Simulation summary

| formula | space group | system | theory | remark | result |
|---|---|---|---|---|---|
| monoclinic zirconium(IV) oxide | P2_1/c, #14 | Sn on the Zr site (Sn_{Zr}) | r2SCAN with HSE06 band edges | such peaks were too low in GaN | E_em (radiative h⁺ capture, initial charge -2) 3.22 eV |
| H-passivated Si(100)-2×1 surface made up of H–Si–Si–H dimers | - | band of the symmetric B-Cl stretch of Cl bonded to B (mixed with the motion of the slab's own bonds; Si-B stretch of B bonded to two Cl and Si; one mode per cell) at the reacting site after the step Si-H* + BCl3 → Si-BCl2* + HCl, 1.2 nm² supercell | r2SCAN+rVV10 | the product may have lower forms; less sure, as it couples to atoms that were held | share of the assigned vibration in the band 32 % |
| Mg-Zr co-doped wurtzite AlN with 8.33% Mg and 8.33% Zr on the cation sites | - | (0001) film, 0% epitaxial strain, one Al40Mg4Zr4N48 SQS supercell | r2SCAN+rVV10 | - | cell volume normalised by the number of cation sites 21.83 Å^3; axial ratio c/a 1.576; mean internal coordinate u 0.3864; mean in-plane stress (tensile positive) 0.0 GPa |
| cubic intermetallic MgAg2In | Fm-3m, #225 | orientation-averaged, single crystal, diffuse surface scattering (p = 0) | r2SCAN + a Boltzmann size-effect model | not checked against measurements; its bulk resistivity comes from a calculation that missed its lab check; the lattice has imaginary phonons at 295 K in one or more functionals | ρ_film (5 nm, 295 K) 17.0 uOhm cm; ρ_film (10 nm, 295 K) 11.9 uOhm cm; ρ_film (20 nm, 295 K) 9.05 uOhm cm; ρ_film (50 nm, 295 K) 7.20 uOhm cm |
| the aqueous cleavage of the Zr-O bond of Zr(OH)3-OSi(OH)3 (a cluster model of a silicate of Zr) by HF with H3O⁺ | - | 3 further explicit waters, etchant at 1 mol/L, its parts already together, a path on which the metal first binds the new group | ωB97M-V/SMD//B3LYP-D4 | this method missed its lab check; includes the metal's uptake of water; the metal may hold too few waters; forms with a further bridge, which can be much lower, were left out | complexation free energy at 25 °C (reactant complex minus separated reactants) -82.0 kJ/mol; relative Gibbs energy of TS1 (Zr-F formation, 25 °C, separated reactants taken as zero) -51.2 kJ/mol; G(first intermediate) − G(separated reactants) at 25 °C (intermediate with the bond intact and a new non-water group on the metal) -124.3 kJ/mol; ΔG(TS2, 2 H transfers) vs. separated reactants at 25 °C -78.2 kJ/mol; free energy of intermediate 2, with the bond unbroken and a new non-aqua ligand on the metal centre, relative to the isolated reactants at 25 °C -86.8 kJ/mol; ΔG‡ for Zr-O bond cleavage via TS3 measured from the separated reactants at 25 °C -58.1 kJ/mol |
| clean molybdenum (110) versus OH-terminated amorphous SiO2 (4.1 OH/nm²) | - | initial uptake of bis(ethylbenzene)molybdenum after the inhibitor aniline (100 Pa; a full layer wherever it stays), P_prec = 10 Pa | transition-state theory on optB88-vdW//r2SCAN+rVV10 (no better than guessing on published processes) | r2SCAN+rVV10 missed its lab check on sticking probabilities; first steps on ideal surfaces, not a film's selectivity; one patch of a glass that a learned potential made; the limits are for a further step that takes 1 s or no time; the slab has a lower form; this approach missed its lab check on selectivity; uptake on Mo(110) is rough; uptake on SiO2 is rough | lower limit of log_10[R_uptake(Mo(110))/R_uptake(SiO2)] at 150 °C -20.0; lower limit of log_10[R_uptake(Mo(110))/R_uptake(SiO2)] at 250 °C -15.3; lower limit of log_10[R_uptake(Mo(110))/R_uptake(SiO2)] at 350 °C -12.9; upper estimate of log10 of the uptake rate on Mo(110) relative to SiO2 at 150 °C -16.8; upper estimate of log10 of the uptake rate on Mo(110) relative to SiO2 at 250 °C -11.0; upper estimate of log10 of the uptake rate on Mo(110) relative to SiO2 at 350 °C -7.1 |
| H-transfer step from adsorbed CH3CH2CH3 to the Ru(10-11) surface, CH3CH2CH3* → CH3CH2CH2* + H* | - | - | harmonic transition-state theory on rev-vdW-DF2 | this method missed its lab check on barriers | log10(k_1/s⁻¹), forward step, T = 200 °C 7.6; log10(k_1/s⁻¹), forward step, T = 300 °C 8.3; log10(k_1/s⁻¹), forward step, T = 400 °C 8.9; log10 of the backward rate constant in site⁻¹ s⁻¹ at 300 °C and unit coverages 3.7; log₁₀ of the surface reaction probability per collision from the gas phase at 300 °C -3.0 |
| TiN/Al0.67Sc0.33N/TiN stack in short circuit ((0001)-oriented wurtzite film, Ti-terminated (111) electrodes) | - | thickness = 6 cation planes, lower-concentration cation in ordered zigzag chains, misfit strain applied to the rock-salt TiN electrodes, abrupt interfaces and a single domain assumed | PBEsol with a finer k-mesh on r2SCAN+rVV10 geometries | the same calculation in HSE06 missed its lab check; the electrode is strained by up to 5.6%; the film is so thin that its interfaces distort its middle; a band edge may be pinned at the Fermi level | n-type SBH (polarization away from the interface) 0.22 eV; Schottky barrier for electrons Φ_Bn (P toward the contact) 1.51 eV; hole Schottky barrier height with polarization pointing away from the interface 2.55 eV; hole barrier Φ_h at the interface with positive bound polarization charge 1.26 eV |
| amorphous In-Zn oxide (In:Zn = 2:1) | - | In atom (bonded to 5 O; 3.33 Å from the defect) at an O vacancy holding one H (charge -1; as H on metal; the missing O was bonded to 3 In; nearest metals In at 2.0 Å, In at 2.0 Å, In at 2.2 Å, In at 3.3 Å and In at 3.8 Å) | HSE06 on r2SCAN geometries | such values missed their lab check, which had only other elements; a learned potential made the glass; the structure isn't a minimum in HSE06; it may ionize in a larger cell; metals trap two of the electrons, and in HSE06 such forms are almost never as stable as charge +1; includes a lasting rearrangement of the glass | nuclear quadrupole interaction constant C_Q(¹¹⁵In) -142 MHz |
| one added water molecule (whole or as two hydroxyls) in amorphous In-Ga oxide (In:Ga = 2:1) | - | at a site beside a void where it rests at charge 0 as two hydroxyls, with O bonded to Ga at 2.00 Å, In at 2.18 Å, In at 2.24 Å, and O bonded to In at 2.27 Å, In at 2.27 Å, In at 2.39 Å, Fermi level at the conduction band minimum, against water vapour | DD-PBE0 | a learned potential made the glass; not checked against measurements, and a related check on crystals missed; without dispersion; one site in one model | formation energy in charge state 0 -0.85 eV |
| gaseous Mo(CO)5(PH3) | - | name: pentacarbonyl(phosphine)molybdenum | ωB97M-V without VV10//ωB97X-D3(BJ) | - | dipole moment μ 3.45 D |
| defect complex of an oxygen vacancy and an added sulfur atom near the a-HfO2/a-In2O3 heterointerface | - | depth in a-HfO2 = 2.0 Å, relative to interface 1 | r2SCAN meta-GGA | one site in one model; a metastable level in HSE06; includes a wider rearrangement of the stack; the same calculation in HSE06 missed its lab check | defect level (+3/+2) above E_V of a-In2O3 0.20 eV |
| gas-phase reaction Zn(CH3)2 + HCOOH → Zn(HCOO)(CH3) + CH4 | - | - | PW6B95-D3(BJ)//ωB97X-D3(BJ) | - | molar reaction enthalpy Δ_rH at T = 298 K -126.4 kJ/mol |
| amorphous WO3 with 4.1 OH per nm² (a model of tungsten's native oxide) | - | reaction O-H* + MoO2Cl2 → O-MoO2Cl* + HCl at a full inhibitor layer of ethanol (bound by EtOH + OH* → C2H5O* + H2O; 3.4 per nm²), 1.46 nm² cell, gas at 10 Pa | transition-state theory on HSE06-D3(BJ)//r2SCAN+rVV10 | not checked against measurements; one patch of a glass that a learned potential made; with estimated vibrations | Arrhenius E_a of the reaction from the adsorbed state at 400 °C 1.35 eV; log10 of the rate constant from the adsorbed state in s⁻¹ at 400 °C 3.1; log10 k_r (reverse reaction, k_r in s⁻¹) at 400 °C 10.4; log10 γ (γ = reaction probability per collision) at 400 °C -7.6 |
| InGaZnO4 with an amorphous structure | - | one H2 molecule, at the limiting constriction of one cell, ringed by 2 Ga, 1 In, 2 Zn and 5 O atoms, centre 1.55 Å from the nearest atom of the unperturbed matrix, nearest contact H–O at 1.86 Å, in the transition state | r2SCAN+rVV10 | a learned potential made the glass; bonds of the glass change; for the intact gas, which may also react with the glass | net Bader charge on the molecule -0.02 e; intramolecular bond distance 0.757 Å; maximum atomic displacement of the glass 0.76 Å; strain energy E_strain of the host glass 0.75 eV |
| substitutional Sb on a threefold-coordinated Si site with three Si neighbors near the HfO2/Si(001) interface | - | 0.7 Å deep in Si, interface 2, bottom Si(001)/HfO2 interface | HSE06 hybrid DFT | one site in one model | total spin moment in charge state 0 0.00 μ_B; shortest bond length of the Sb atom, to Si, charge state 0 2.553 Å; Q(Sb) from IAO analysis, charge state 0 -0.06 e |
| free-standing (001) slab of monoclinic (P21/c) HfO2 with 6 cation layers | - | 1 HCl(ads) per side per cell, cell area 26 Å² | r2SCAN+rVV10 | not checked against measurements | surface energy σ (mean of both faces, relative to the crystal and free HCl at 0 K) 0.7 J m⁻²; energy measured from the monoclinic (P21/c) bulk and a reservoir of free HCl at 0 K 179.6 meV per cation; average adsorption energy E_ads per HCl molecule, referenced to the clean slab (negative if favourable) -2.268 eV |
| nitrided SiO2 layer on the basal faces of 4H-SiC | - | C atom (bonded to 4 Si at 1.87 to 1.89 Å; 6.4 Å into the 4H-SiC from the interface at the Si face (0001) of 4H-SiC) in a stack | PBEsol ΔSCF on HSE06 geometries | atoms' shifts narrowly missed their lab check; one small model of the interface | C 1s core-electron binding energy shift (ΔCEBE), with the 4H-SiC interior average set to zero -0.03 eV; initial-state C 1s binding-energy shift, referenced to the average in the 4H-SiC interior -0.03 eV; electronic relaxation contribution to the C 1s BE shift from the average over interior carbon atoms of the 4H-SiC 0.00 eV |
| H2O⁺ + Ni(CO)2 + 2e⁻ fragmentation channel of gas-phase Ni(CO)2(OH2) under electron impact | - | - | r2SCAN-D4//ωB97X-D3(BJ) | not checked against measurements | thermodynamic threshold energy at 0 K 13.05 eV |
| Al/Ni-terminated NiAl(110) with adsorbed cyclo-CH2CH2CH2CHCH | - | - | RPBE//rev-vdW-DF2 | the same calculation in rev-vdW-DF2 missed its lab check | adsorption energy (negative values indicate binding) 0.21 eV; E_f (vs. CH4(g), H2(g)) 5.58 eV |
| gaseous GaMe2(OMe) | - | name: methoxodimethylgallium | ωB97M-V//ωB97X-D3(BJ) | not checked against measurements | vertical ionization energy 9.70 eV; adiabatic IE 8.80 eV |
| Mo(C2H4)(CO)⁺ + CO + 2e⁻ channel in electron ionization of gas-phase Mo(C2H4)(CO)2 | - | - | B2GP-PLYP-D3(BJ)//ωB97X-D3(BJ) | not checked against measurements; a ground state's spin is unsure | thermodynamic threshold energy at 0 K 8.98 eV |
| oxidative reaction of CH3C(O)OOH with the Si–Si linkage of the silicon model cluster SiH2(OH)–SiH(SiH3)2 in aqueous medium | - | +3 explicit H₂O, c(etchant) = 1 mol/L, stepwise oxidation, alternative to the most favorable path found | PBE0-D3(BJ)/SMD//B3LYP-D4 | this method missed its lab check | maximum Gibbs energy rise from the reactants or any minimum to a later transition state at 25 °C 72.8 kJ/mol |
| dissociative electron ionisation of an isolated SCl molecule (products: S, Cl⁺, 2 e⁻) | - | - | PBE0-D3(BJ)//ωB97X-D3(BJ) | not checked against measurements | thermodynamic threshold energy at 0 K 16.02 eV |
| isolated Al⁰–Sc⁰ atom pair | - | lowest-energy state found, with respect to the isolated atoms | scalar-relativistic LDA | not checked against measurements | E_int at R = 1.6 Å 5.038 eV; E_int at R = 1.8 Å 1.786 eV; E_int at R = 2 Å -0.094 eV; E_int at R = 2.2 Å -1.274 eV; E_int at R = 2.4 Å -1.776 eV |
| gaseous WH2F4 | - | name: tetrafluorodihydridotungsten | B2GP-PLYP-D3(BJ)//ωB97X-D3(BJ) | not checked against measurements | vertical ionization energy 11.86 eV; AIE (cation rearranges) 8.74 eV; vertical electron affinity (VEA) 1.98 eV; EA_adiab 2.53 eV; anion vertical detachment energy 3.06 eV |
| oxygen vacancy in amorphous mixed Ga–Zn oxide, metal ratio Ga:Zn = 1:1 | - | average over 13 sites with 2 Ga + 1 Zn around the O site, E_F at the CBM, relative to ½O2 | HSE06 hybrid DFT | a learned potential made the glass; not checked against measurements | formation energy in charge state 0 3.74 eV |
| AlMe2(OiPr) adsorbed on bare Mo(110) | - | coverage 0.89 per nm², reacted: split into AlC4H10O (on Mo) and CH3 (on Mo), 1 Al-C bond opened | rev-vdW-DF2 | the same calculation in r2SCAN+rVV10 missed its lab check; counts from the monomer, though the vapour can be largely dimers; other products may be lower | reactive adsorption energy from the gas (negative if exothermic) -2.97 eV |
| amorphous oxide with a metal composition of In:Ga:Zn = 10:1:1 | - | In atom (bonded to 4 O; 2.94 Å from the defect) at interstitial H (charge +1; as a hydroxyl; nearest metals In at 2.5 Å, In at 2.7 Å, Zn at 2.7 Å, In at 2.9 Å and In at 3.1 Å) | LAK on r2SCAN geometries | such values missed their lab check, which had only other elements; a learned potential made the glass | nuclear quadrupole interaction constant C_Q(¹¹⁵In) -70 MHz |
| reactant complex of the gas-phase reaction Ti(N(CH3)2)4 + Si(OH)(NH2)3 → Ti(OSi(NH2)3)(N(CH3)2)3 + HN(CH3)2 | - | singlet; second reactant: a molecular model of a silanol on nitride; surface modeled: silicon nitride | ωB97M-V//ωB97X-D3(BJ) | not checked against measurements | enthalpy minus the summed enthalpies of the isolated reactants, all at 298 K -37.2 kJ/mol |
| Cu2Al3 | P-3m1 | off-center C on Cu's site | r2SCAN + defect scattering theory | not checked against measurements; may depend on the cell's size | Δρ_0,avg/c in the dilute limit 33.8 μΩ cm per at.%; specific residual resistivity along the a axis (dilute limit) 29.8 μΩ cm per at.%; out-of-plane (c-axis) residual resistivity per at.%, dilute limit 41.6 μΩ cm per at.% |
| CdF2(111) | - | reaction Cd(CH3COO)* + F* → Cd vacancy + CdF(CH3COO)(g) at a top Cd atom (originally bonded to 7 F), surface unit cell of 1.50 nm² | HSE06-D3(BJ)//r2SCAN+rVV10 | not checked against measurements | ΔE_des of the etch product 4.24 eV |